| Formula | Space group | System | Functional | Shortest F–Zr bond length, q = +3 [Å] | Shortest F–Zr bond length, q = +1 [Å] | Shortest F–O bond length, q = -1 [Å] |
|---|---|---|---|---|---|---|
| zirconium dioxide | P42/nmc | fluorine in an interstitial position (F_i) | DFT-HSE06 | 2.07 | 2.12 | 2.36 |